Simulation summary

[harmonic transition-state theory on RPBE//rev-vdW-DF2] the reaction Ru(C6H6)(chd)* → Ru(C6H6)* + chd* on Ru(0001) precovered with 7.5 CO per nm², 1.59 nm² cell, chd: 1,3-cyclohexadiene (remark: the barrier may be too high, as the path starts above the reactants' lowest state; the path may rise further; only an estimate, as no saddle converged; may be too fast, as any rise to the separated fragments isn't counted; the reactant is unbound in this method, so this means little): log10 of the forward rate constant in s⁻¹ (200 °C) = -15.4, log10 of the forward rate constant in s⁻¹ (300 °C) = -10.4, log10 of the forward rate constant in s⁻¹ (400 °C) = -7.0
[DD-r²SCAN] wurtzite AlN, Ca(Al)–V(N) complex, N↑ − N↓ equivalent to 0 μB at q = 0 and 1 μB at q = -1 (remark: from an extrapolated curve; such barriers missed their lab check, and real ones can be far lower): classical capture barrier from the configuration-coordinate curves (electron capture at charge 0) = 0.14 eV
[PW6B95-D3(BJ)//ωB97X-D3(BJ)] gas-phase reaction between Ti(CH3)Cl3 and SiCl2 yielding the insertion product Ti(SiCl3)(CH3)Cl2 (remark: the same calculation in ωB97M-V missed its lab check on transition metals' reaction enthalpies): reaction enthalpy at 298 K = -55.6 kJ/mol
[r²SCAN+rVV10 on r²SCAN geometries] interstitially incorporated Mg in amorphous Zn2SiO4, charge 0 e, most stable site in each amorphous cell, cell-averaged (remark: not checked against measurements; a learned potential made the glass; charge or spin leaves the guest in some cells): solution energy (against bulk Mg) = -2.44 eV, solution energy (against a free Mg atom) = -4.25 eV
[rev-vdW-DF2] clean W(110) surface, band of the antisymmetric W-O stretch of O bonded to Mo and two W (one mode per cell) at the reacting site after the step MoO2Cl2 → MoO2Cl* + Cl*, 1.1 nm² supercell (remark: such values missed their lab check in r2SCAN+rVV10; the product may have lower forms): harmonic wavenumber = 311 cm-1
[HSE06 on r²SCAN geometries] non-crystalline In-Zn oxide of metal composition In:Zn = 1:3, O atom (bonded to 1 In and 3 Zn; 2.55 Å from the defect) at an O vacancy with one H 3.5 Å away (charge -1; as H on metal; the missing O was bonded to 1 In and 3 Zn; the metals nearest to the vacant site are Zn at 1.5 Å, Zn at 2.0 Å, Zn at 2.1 Å, In at 2.1 Å and In at 3.5 Å) (remark: such values missed their lab check; a learned potential made the glass; it may ionize in a larger cell; metals trap two of the electrons, and in HSE06 such forms are almost never as stable as charge +1): quadrupole coupling C_Q of ¹⁷O = 3.19 MHz
[r²SCAN+rVV10] Mg,Ta:Hf0.5Zr0.5O2, orthorhombic Pbcn, 6.25% Mg + 12.5% Ta on cation sites, fully relaxed Hf13Zr13Ta4Mg2O64 supercell, one special quasi-random structure (remark: not checked against measurements): calculated band gap (counting any defect levels) = 4.25 eV
[PBEsol (partly with r²SCAN force constants) + T-matrix and Boltzmann transport] zinc-blende InAs (F-43m), Gd on In's site, neutral (remark: the same calculation in r2SCAN missed its lab check; the host's gap nearly or wholly closes in this functional): threshold defect concentration (lowering the lattice thermal conductivity at 300 K by 10%) = 4.3e+18 cm⁻³, threshold defect concentration (lowering the lattice thermal conductivity at 300 K by 50%) = 1e+20 cm⁻³